{"compound": "(010) K3Na2I5 surface", "space_group": "Immm, orthorhombic", "system": "3.4 Å thin film", "method": "hybrid DFT (HSE06)", "calculated band gap [eV]": 4.73}